When the point defect V_N in cubic BN (spin-polarized, total moment 1 μB at charge state +2 and 0 μB at charge state +1) is calculated with HISS (remark: such barriers missed their lab check, and real ones can be far lower), the classical capture barrier from the configuration-coordinate curves (hole capture at charge +1) is 0.00 eV and the Marcus capture barrier (hole capture at charge +1) is 0.00 eV.
We ran HSE06+D3(BJ) on a near-interfacial H_i defect in the a-Al2O3/single-layer MoS2 heterostructure (interface 2, 0.1 Å deep in monolayer MoS2, binds 1 O when in charge state +1 and 1 Al when in charge state -1) (remark: one site in one model; one charge is only metastable; includes a wider rearrangement of the stack; its depth differs with its charge; this method missed its lab check) and found that its transition level above valence band of monolayer MoS2 (+1/-1) is 3.65 eV, its transition level below conduction band of monolayer MoS2 (+1/-1) is -1.53 eV, its transition level above valence band of amorphous Al2O3 (+1/-1) is 4.77 eV and its transition level below conduction band of amorphous Al2O3 (+1/-1) is 0.66 eV.
We ran r2SCAN ΔSCF on r2SCAN+rVV10 geometries on a Cl atom (in a molecule with no bond to the surface; bonded to 3 F) of intact adsorbed ClF3 on OH/H-terminated Si(100)-(2×1) (one of each per dimer, all OH on the same side of the dimer row) (surface concentration Γ = 0.85 nm⁻²) (remark: not checked against measurements; the surface is metastable, as it has a lower form; at best metastable, as a reacted form is lower; functionals disagree widely) and found that its initial-state part of the Cl 2p3/2 shift (relative to Cl bonded to 3 F in gaseous ClF3) is -1.17 eV.
When polar orthorhombic (Pca21) HfO2 with Ba on 6.25% of the cation sites and Mo on 6.25% of the cation sites (stress-free, one quasi-random Hf28Ba2Mo2O64 cell, lowest unconstrained path found for polarization reversal in 32 formula units) is calculated with r2SCAN+rVV10 (remark: the saddle is unconfirmed), the volume per cation site (at the transition state) is 34.52 Å³ and the calculated band gap (at the transition state) is 2.21 eV.
When the reaction SiH2* → SiH* + H* (decomposition of an adsorbed fragment; the group's H moves to a surface Ge atom that is bonded to its site) bridging neighbouring atoms of two dimers in one row (Ge and Ge) on otherwise clean Ge(001)-2×1, strained by −3.0% in its plane (2.41 nm² cell) is calculated with RPBE//r2SCAN+rVV10 (remark: not checked against measurements), the reaction energy (to the product, at the best site found) is 0.01 eV.
We ran RPBE//r2SCAN+rVV10 on the etch reaction MnCl2(s) + 2 iPrOH(g) → Mn(OiPr)2(g) + 2 HCl(g) of bulk solid MnCl2 [R-3m] (remark: only r2SCAN+rVV10 has a lab check's verdict) and found that its overall reaction energy per atom removed is 2.57 eV.
We ran DFT-r2SCAN on a Ga atom (neighbours O at 1.83, 1.87 and 1.88 Å; H at 1.61 Å; nearest metal In at 3.01 Å; 1.61 Å from the defect) at an O vacancy holding one H (charge 0; as H on metal; the missing O was bonded to 2 Ga and 1 Zn; nearest metals Ga at 1.7 Å, Zn at 1.9 Å, Ga at 2.3 Å, Zn at 3.0 Å and In at 3.4 Å) in amorphous In-Ga-Zn oxide (In:Ga:Zn = 2:1:2) (remark: not checked against measurements; a learned potential made the glass; it may ionize in a larger cell; this method's Ga and In couplings were 30 to 70% too small in two measured radicals; the isotropic part lacks core polarization; this form is never the stable one in HSE06) and found that its isotropic ⁶⁹Ga hyperfine coupling is -22.5 MHz, its principal ⁶⁹Ga hyperfine value (smallest in size) is -9.2 MHz, its principal ⁶⁹Ga hyperfine value (middle in size) is -28.0 MHz and its principal ⁶⁹Ga hyperfine value (largest in size) is -30.3 MHz.
We ran rev-vdW-DF2 on a 4-atom antimony nucleus on the clean InP(110) surface (lowest-energy isomer identified, without surface reaction) (remark: the same calculation in r2SCAN+rVV10 missed its lab check) and found that its binding energy per atom against isolated adatoms (positive if bound) is 0.77 eV, its energy to detach one atom as an isolated adatom is 1.59 eV, its binding energy per atom against free atoms (positive if bound) is 2.95 eV and its energy to split into adsorbed clusters of 2 and 2 atoms is 1.75 eV.
We ran DFT-r2SCAN on an In atom (bonded to 5 O and 1 H; to 6 O without the defect; 1.88 Å from the defect) at an O vacancy holding two H (charge 0; as two H on metals; the missing O was bonded to 1 In and 2 Zn; nearest metals Zn at 2.0 Å, In at 2.0 Å, Zn at 2.3 Å, In at 3.2 Å and Ga at 3.5 Å) in amorphous InGaZnO_x (In/Ga/Zn molar ratio 3/1/2) (remark: such values missed their lab check, which had only other elements; a learned potential made the glass) and found that its quadrupole coupling C_Q of ¹¹⁵In is -205 MHz and its field-gradient asymmetry η is 0.26.
When vacancy-mediated Zr diffusion in orthorhombic TiSi [Pnma, #62] (on the Ti site, paired with a V_Ti, axes b < c < a, rich limits from the pure elements or spontaneous vacancy formation, competing phases ignored) is calculated with PBEsol on r2SCAN geometries (remark: the same calculation in r2SCAN missed its lab check; diffusion in real samples may be far faster), the activation energy of diffusion with equilibrium vacancies (Ti-rich) is 6.92 eV and the activation energy of diffusion with equilibrium vacancies (Si-rich) is 5.21 eV.
We ran ωB97X-V on the transition state for the gas-phase ligand-exchange reaction WH(O)Cl3 + AlH3 → WH2(O)Cl2 + AlH2Cl (via the spin-singlet route) and found that its Al-Cl distance (forming bond) is 3.48 Å and its Al-Cl Mayer bond order (forming bond) is 0.03.
We ran r2SCAN+rVV10//rev-vdW-DF2 on the elementary step MoO2Br2* + SiH3* → MoO2Br* + SiH3Br* on Si-terminated Mo5Si3(110) (remark: the same calculation in rev-vdW-DF2 missed its lab check; a much lower path may exist; further bonds break past the saddle) and found that its activation barrier from the separately adsorbed reactants is 2.34 eV.
When an Al dangling bond (backed by three N) with Ge in place of the Al near the interface of Si3N4 on the polar faces of Al0.25Ga0.75N (0.7 Å into the Al0.25Ga0.75N from interface 1, the metal face, (0001), of Al0.25Ga0.75N against Si3N4) is calculated with TASK (remark: one site in one model; one charge is only metastable; the same calculation in HSE06 missed its lab check), the transition level above valence band of Al0.25Ga0.75N (0/-1) is 4.16 eV and the transition level above valence band of Al0.25Ga0.75N (-1/-2) is 4.31 eV.
When an O atom (bonded to 1 In, 1 Ga and 2 Zn; to 1 In, 2 Ga and 1 Zn without the defect; 3.92 Å from the defect) at interstitial H (charge +1; as a hydroxyl; nearest metals Zn at 2.4 Å, Zn at 2.4 Å, Zn at 2.5 Å, In at 2.8 Å and Ga at 2.8 Å) in amorphous InGaZnO_x (In/Ga/Zn molar ratio 1/3/6) is calculated with DFT-r2SCAN (remark: such values missed their lab check; a learned potential made the glass; includes a lasting rearrangement of the glass), the quadrupole coupling C_Q of ¹⁷O is -2.02 MHz and the field-gradient asymmetry η is 0.84.
We ran DFT-HSE06 on an N vacancy with 2 F atoms added near the interface between SiO2 and the polar faces of GaN (interface 1 (SiO2 on Ga-polar GaN(0001)), 1.3 Å into the GaN) (remark: one site in one model) and found that its net spin moment (charge state -1) is 0.00 μB.
When a Si dangling bond (backed by three Si, a centre of the Pb family) near the interface of SiO2 layer on Si0.75Ge0.25(110) strained to match silicon in-plane (0.9 Å into the Si0.75Ge0.25 from interface 1, total charge 0, reaction: Si• + H2 → Si-H + H) is calculated with LC-ωPBE (remark: one path at one site in one model; the same calculation in HSE06 missed its lab check), the reaction energy from separated reactants to separated products is 0.96 eV.
We ran harmonic transition-state theory on RPBE//rev-vdW-DF2 on the reaction IrCp(CO)2* → IrCp(CO)* + CO* on Ir(111) precovered with 5.0 O per nm² (1.61 nm² of surface per periodic cell) (remark: an adsorbate's ring lies on the surface, and has nearly left its metal; may be too fast, as any rise to the separated fragments isn't counted) and found that its log10 of the forward rate constant in s⁻¹ (200 °C) is 7.6, its log10 of the forward rate constant in s⁻¹ (300 °C) is 8.6 and its log10 of the forward rate constant in s⁻¹ (400 °C) is 9.3.
When the point defect Co_Hf in tetragonal HfSiO4 [I41/amd, #141] (spin-polarized, total moment 3 μB at charge state -2 and 2 μB at charge state -3) is calculated with DD-r2SCAN, the mass-weighted displacement ΔQ between the charge states (-2/-3) is 2.64 amu^½ Å and the largest displacement of an atom between the charge states (-2/-3) is 0.26 Å.
We ran DFT-PBEsol on polar o-Hf0.5Zr0.5O2 with 3.12% of the cations replaced by Sr and 1.56% of the O sites left vacant as compensation (lattice-matched to the polar phase's (111) plane under -1% biaxial strain, own minimum-energy orientation, cation disorder from a single Zr16Hf15SrO63 SQS) (remark: not checked against measurements) and found that its calculated band gap (counting any defect levels) is 3.60 eV.
We ran DFT-r2SCAN on the Ba_Hf–F_O pair in monoclinic HfO2 (O site, CN = 3 (Hf), d_avg = 2.08 Å, M = 0 μB (q = +1), 1 μB (q = 0)) (remark: one charge is never the lowest (negative U); the host also self-traps holes; such energies were too low in their lab check) and found that its vertical photoionization energy (hole release from charge +1) is 4.20 eV.
When the Fe_Ga–Zn_Ga pair in beta-Ga2O3 [C2/m, #12] (charge-state-specific ground-state geometry) is calculated with DFT-HSE06 (remark: the spin is unsure; the supercell may bias an open shell's anisotropy; not checked against measurements), the change in formation energy at a hydrostatic volume change of -1.5% (charge +1, Fermi level at the valence band top) is -16 meV, the change in formation energy at a hydrostatic volume change of +1.5% (charge +1, Fermi level at the valence band top) is 11 meV, the change in formation energy at -2% biaxial strain in the (001) plane (charge +1, Fermi level at the valence band top) is -88 meV, the change in formation energy at +2% biaxial strain in the (001) plane (charge +1, Fermi level at the valence band top) is 149 meV, the change in formation energy at -1% strain under uniaxial stress along [100] (charge +1, Fermi level at the valence band top) is -24 meV and the change in formation energy at +1% strain under uniaxial stress along [100] (charge +1, Fermi level at the valence band top) is 25 meV.
We ran r2SCAN ΔSCF on r2SCAN+rVV10 geometries on an O atom (in C2H5O; bonded to C, and to Y of the surface; accepting 2 H bonds from O) of reacted EtOH (split into C2H5O (on Y) and H (on O)) on hydroxylated bixbyite Y2O3(111) surface with 3.1 bridging OH groups per nm² (surface concentration Γ = 0.52 nm⁻²) (remark: its lab check passed, but had no case like this; other products may be lower) and found that its core-level O 1s binding energy (from the vacuum level of the adsorbate-free surface, calibrated to one measured line) is 534.11 eV, its core-level O 1s binding-energy shift (relative to the substrate's own line) is 1.22 eV, its initial-state part of the O 1s shift (relative to the substrate's own line) is 0.20 eV and its final-state (screening) part of the O 1s shift (relative to the substrate's own line) is 1.02 eV.
When the point defect Mn_Al in zinc-blende AlAs (charge-state-specific ground-state geometry) is calculated with DFT-HSE06 (remark: not checked against measurements), the relaxation volume (charge +1, Fermi level at the valence band top) is 3.8 Å³, the relaxation volume (charge +1, Fermi level at the conduction band bottom) is 0.3 Å³, the slope of the formation energy with tensile biaxial strain in the (001) plane (charge +1, Fermi level at the valence band top) is -19 meV/%, the slope of the formation energy with tensile strain under uniaxial stress along [110] (charge +1, Fermi level at the valence band top, minimum over orientations) is -32 meV/% and the slope of the formation energy with tensile strain under uniaxial stress along [110] (charge +1, Fermi level at the valence band top, maximum over orientations) is 14 meV/%.
We ran DD-RSH-CAM on the point defect Sr_In in w-InN (remark: an unsure finite-size correction; this method missed its lab check) and found that its transition level above valence band (+1/0) is 0.30 eV and its transition level below conduction band (+1/0) is 0.38 eV.
When the etch step CF3I(g) → CF2 (on 1 Al) + F (on 1 Al) + I (on 1 Al), where the CF2 is held only through its F, with no bond from its C to the surface (CF3I breaking its C-I bond) on adsorbate-free AlN(10-10) (computational cell spanning 0.93 nm² in the surface plane) is calculated with r2SCAN+rVV10 (remark: not checked against measurements), the activation barrier (from the adsorbed state) is 0.94 eV and the transition-state energy (relative to the separated reactants) is -0.17 eV.
We ran PBEsol on HSE06 geometries on Pt on Ga's site in wurtzite GaN [P63mc] (charge +2, spin 1/2, about Cs symmetry, nucleus: Pt with 4 N at 1.96 to 1.98 Å, part of the defect and with the most spin) (remark: transition-metal guests' couplings missed their lab check; the orbital term is left out, and may be large) and found that its axial ¹⁹⁵Pt hyperfine coupling b (A∥ = a + 2b) is 241 MHz.
When the band of the bend of CH bonded to two C and two Mo (mixed with the C-C stretch of CH bonded to two C and two Mo; the 3rd highest in wavenumber of 7 such; 2 modes per cell) at the reacting site before the step C5H5* → C5H4* + H* (earlier: Cp is adsorbed alone) on bare Mo(110) surface (cell covering 1.1 square nanometres) is calculated with rev-vdW-DF2 (remark: not checked against measurements), the infrared intensity (per cell, field normal to the surface) is 0.2 km/mol.
When a surface O atom (bonded to 3 Zr, and to Si of the adsorbate; 0.4 Å below the adsorbate-free surface's top heavy atom) beside intact adsorbed SiHCl3 on pristine monoclinic ZrO2(-111) (surface concentration Γ = 0.75 nm⁻²) is calculated with r2SCAN on r2SCAN+rVV10 geometries (remark: at best metastable, as a reacted form is lower), the Bader charge of O (ground state) is -1.51 e and the Bader charge of O (with the core hole, counting its charge) is -0.92 e.
When the reaction Ta((CH3)3CN)(N(CH3)2)2(NH2)* → Ta((CH3)3CN)(N(CH3)2)2* + NH2* on N-terminated ε-TaN(10-11) is calculated with harmonic transition-state theory on rev-vdW-DF2 (remark: this method missed its lab check on barriers; the barrier may be far too high, as the path may not begin at the reactant's lowest pose), the log10 of the forward rate constant in s⁻¹ (200 °C) is 4.7, the log10 of the forward rate constant in s⁻¹ (300 °C) is 6.3, the log10 of the forward rate constant in s⁻¹ (400 °C) is 7.4 and the log10 of the backward rate constant in s⁻¹ (300 °C, per site at unit coverages) is -4.8.
We ran rev-vdW-DF2 on an ordered monolayer of the thiol C18H38S (R-SH → RS* + ½ H2, R = octadecyl) on bare RuAl(110) (3.19 molecules per nm², 2 per cell) (remark: this kind of calculation missed its lab check; r2SCAN+rVV10's magnetism here may be an artefact; such tilts were far too large) and found that its mean tilt of the tails from the surface normal is 56 degrees.
When the surface reaction SiHCl3(ads) → SiCl3(ads) + H(ads) on Ni/Si-terminated NiSi(111) initially covered with 6.9 Cl adatoms per nm² (1.16 nm² of surface per periodic cell) is calculated with harmonic transition-state theory on optB88-vdW//rev-vdW-DF2 (remark: the same calculation in rev-vdW-DF2 missed its lab check on clean surfaces' barriers; the barrier may be too high, as the path starts above the reactants' lowest state; the layer rearranges into a higher form than its reference, and a lower one may exist; may be too fast, as any rise to the separated fragments isn't counted), the log10 of the forward rate constant in s⁻¹ (200 °C) is -0.5, the log10 of the forward rate constant in s⁻¹ (300 °C) is 1.6, the log10 of the forward rate constant in s⁻¹ (400 °C) is 3.2 and the log10 of the reaction probability per collision from the gas (300 °C, if the layer doesn't block it) is -10.1.
When a surface N atom (bonded to 5 Ti, and to Zr of the adsorbate; 0.1 Å above the adsorbate-free surface's top heavy atom) beside the adsorbed product of the step Zr(NEtMe)4 → Zr(NEtMe)3* + NEtMe* on bare TiN (100) substrate (surface concentration Γ = 0.86 nm⁻²) is calculated with RPBE ΔSCF on r2SCAN+rVV10 geometries (remark: its lab check passed, but had no case like this; the product may have lower forms), the core-level N 1s binding energy (from the Fermi level, calibrated to one measured line) is 397.45 eV and the core-level N 1s binding-energy shift (relative to the substrate's own line) is 0.23 eV.